Calculated properties

AgPtSb (space group F4̄3m, #216) by HSE06 => electronic DOS in a window of about ±0.2 eV centered on the Fermi energy 0.387 states/eV per atom, mean Fermi velocity ⟨v_F⟩ 10.67 10⁵ m/s
MoNiSi₂ (space group P4/nmm, #129), at the lattice parameters of TiNiSi₂ by PBEsol => electronic DOS in a window of about ±0.2 eV centered on the Fermi energy 0.310 states/eV per atom
Pt2CdZn (space group P4/mmm) by HSE06 => electronic DOS in a window of about ±0.2 eV centered on the Fermi energy 0.183 states/eV per atom, mean Fermi velocity ⟨v_F⟩ 13.71 10⁵ m/s
VPbO₂ (space group R3̄m, #166) by r2SCAN => electronic DOS in a window of about ±0.2 eV centered on the Fermi energy 0.500 states/eV per atom, mean Fermi velocity ⟨v_F⟩ 3.112 10⁵ m/s, spin polarisation near the Fermi level 85.27 %, maximum local spin moment 1.579 Bohr magnetons
Mn₂GaSi (space group P4/mmm, #123) by optPBE-vdW => electronic DOS in a window of about ±0.2 eV centered on the Fermi energy 0.637 states/eV per atom, mean Fermi velocity ⟨v_F⟩ 3.646 10⁵ m/s, spin polarisation near the Fermi level -41.04 %, maximum local spin moment 2.130 Bohr magnetons
TiPd7 (space group Fm-3m) by PBEsol+SOC => electronic DOS in a window of about ±0.2 eV centered on the Fermi energy 1.121 states/eV per atom
AgAuS₂ (space group C2/m, #12), uniaxial strain ε = +1% along [100] by rVV10 => electronic DOS in a window of about ±0.2 eV centered on the Fermi energy 0.102 states/eV per atom, ΔE vs. the undeformed cell 0.127 meV atom⁻¹, stress along the uniaxial loading direction (positive for tension) 0.207 GPa
Ni₃SbSn₂ (space group P6/mmm, #191) by PBEsol => electronic DOS in a window of about ±0.2 eV centered on the Fermi energy 0.664 states/eV per atom, G_Hill 55.21 GPa, Hill-averaged Young's modulus 144.8 GPa, elastic stiffness constant C11 193.4 GPa, elastic stiffness constant C12 100.2 GPa, elastic stiffness constant C13 87.16 GPa